Simulation summary

When HfNb5N6 (P-6m2) is calculated with SevenNet-l3i5 (machine-learned potential), the enthalpy of formation is -1.2 eV per atom.

When collapsed tetragonal CaFe2As2 (I4/mmm) is calculated with PBEsol, the enthalpy of formation is -0.6 eV per atom.

We ran PET-OMat-S (machine-learned potential) on GaAlP2 (R3m) and found that its enthalpy of formation is -0.5 eV per atom.

When SnPbSi4Ge6 (C222) is calculated with PBEsol, the enthalpy of formation is 0.1 eV per atom.

When LiInSe2 (Pna21) is calculated with MACE-MPA-0+D3(BJ) (machine-learned potential), the enthalpy of formation is -0.9 eV per atom.

When Hf2ZrSi3N8 (P1) is calculated with PET-OMat-S (machine-learned potential), the enthalpy of formation is -1.2 eV per atom.

We ran PET-OMAD-S+D3(BJ) (machine-learned potential) on Bi3SbSe3Te3 (Pm) and found that its enthalpy of formation is -0.3 eV per atom.

We ran PBEsol on beta-Sn3N4 (P6_3/m) and found that its enthalpy of formation is 0.2 eV per atom.

When SnSSe (P3m1) is calculated with PET-OMAD-S+D3(BJ) (machine-learned potential), the enthalpy of formation is -0.5 eV per atom.

We ran PET-OMat-S+D3(BJ) (machine-learned potential) on a 2D sheet of ordered ZrSe1.5S0.5 (Cm) (thickness 1 layer) and found that its enthalpy of formation is -1.3 eV per atom.

We ran PET-OMat-S (machine-learned potential) on ScCoTe (F-43m) and found that its enthalpy of formation is -0.8 eV per atom.

When La3Pt3InGa2 (Amm2) is calculated with rev-vdW-DF2 (remark: doubtful: it includes the strain energy of another functional's geometry), the enthalpy of formation is -1.0 eV per atom.

When GaAl2P3 (P3m1) is calculated with PET-OMat-S (machine-learned potential), the enthalpy of formation is -0.6 eV per atom.

We ran PBE on Mg5ZnO6 (C2/m) and found that its enthalpy of formation is -2.5 eV per atom.

We ran PBE+D3 on ordered Sn0.5Ge0.5S1.25Se0.75 (Cm) (remark: doubtful: it includes the strain energy of another functional's geometry) and found that its enthalpy of formation is -0.3 eV per atom.

When ordered SnS0.25Se0.5Te0.25 (Pmmm) is calculated with LAK, the enthalpy of formation is -0.3 eV per atom.

When TiSn3Si4S16 (I-4m2) is calculated with PBE+D3(BJ), the enthalpy of formation is -0.6 eV per atom.

When ordered Sc0.5In0.375Al0.125N (Cm) is calculated with PBE (remark: doubtful: it includes the strain energy of another functional's geometry), the enthalpy of formation is -0.9 eV per atom.

When RuNiGeSi (P2_1) is calculated with PBE (remark: doubtful: it includes the strain energy of another functional's geometry), the enthalpy of formation is -0.4 eV per atom.

We ran PET-OMat-S (machine-learned potential) on Mg3ZnCd2Te6 (P31m) and found that its enthalpy of formation is -0.7 eV per atom.

When a sheet of Mo2SSe2Te (P21/m) (1 layer) is calculated with PET-MAD-S 1.6+D3(BJ) (machine-learned potential), the enthalpy of formation is -0.6 eV per atom.

When Ga2AlN2P (Cm) is calculated with MACE-MPA-0 (machine-learned potential), the enthalpy of formation is -0.5 eV per atom.

We ran r²SCAN on Cs2NbSbO6 (Fm-3m) and found that its enthalpy of formation is -2.0 eV per atom.

We ran RPBE on spinel FeCo2O4 (remark: doubtful: it includes the strain energy of another functional's geometry) and found that its enthalpy of formation is -0.9 eV per atom.

We ran revPBE on HfTaNbC3 (I4mm) and found that its enthalpy of formation is -0.8 eV per atom.

We ran PBEsol on ZrGe2SiO8 (Cmmm) and found that its enthalpy of formation is -2.3 eV per atom.

We ran LDA on a 2D sheet of ScSbSe2Te (R3m) (thickness 1 layer) (remark: doubtful: it includes the strain energy of another functional's geometry) and found that its enthalpy of formation is -0.8 eV per atom.

When ordered Na2Mg0.5Cd0.5Cl4 (P2/m) is calculated with PBEsol, the enthalpy of formation is -1.7 eV per atom.

We ran r²SCAN on RhCo2Ni (Pmm2) (remark: doubtful: it includes the strain energy of another functional's geometry) and found that its enthalpy of formation is 0.0 eV per atom.

We ran r²SCAN on ordered Ga0.25Al0.75Sb0.5As0.5 (Amm2) and found that its enthalpy of formation is -0.4 eV per atom.

We ran PBE on Ge5Si7 (P3m1) (remark: doubtful: it includes the strain energy of another functional's geometry) and found that its enthalpy of formation is 0.0 eV per atom.

We ran PET-MAD-S 1.6 (machine-learned potential) on W2TiMoSe8 (Pmm2) (remark: doubtful: it includes the strain energy of another functional's geometry) and found that its enthalpy of formation is -0.8 eV per atom.